First-principles data

transition-state theory on HSE06-D3(BJ)//r2SCAN+rVV10 predicts that the reaction O-[C3H9Si]* + TaCl5 → O-TaCl4* + [C3H9Si]Cl at a full inhibitor layer of (dimethylamino)trimethylsilane (bound by SiMe3(NMe2) + H* → SiC3H9* + C2H7N; 2.8 per nm²), less one molecule per cell, on amorphous SiO2 with 4.1 OH per nm² (1.45 nm² cell, gas at 10 Pa) (remark: not checked against measurements; one patch of a glass that a learned potential made; the slab has a lower form; with estimated vibrations) has a log10 of the net rate per site in s⁻¹ at 250 °C, for this reaction in the absence of competing ones of -9.3, a log10 of the net rate per site in s⁻¹ at 400 °C, for this reaction in the absence of competing ones of -7.3 and a log10 of the net rate per site in s⁻¹ at 550 °C, for this reaction in the absence of competing ones of -6.1.